Calculated properties

We ran HSE06 ΔSCF on r2SCAN+rVV10 geometries on an O atom (bonded to Mo; accepting an H bond from O) of intact adsorbed MoO2Cl2 on amorphous InGaZnO4 surface at a coverage of 6.9 OH per nm² (coverage 0.86 per nm²) (remark: not checked against measurements; one small patch, and a learned potential made the glass; the surface is metastable, as it has a lower form; partly dissociated, with a bond stretched by over 18%; at best metastable, as a reacted form is lower; a bond of the surface opens) and found that its core-level O 1s binding-energy shift (relative to O bonded to Mo in gaseous MoO2Cl2) is -2.66 eV.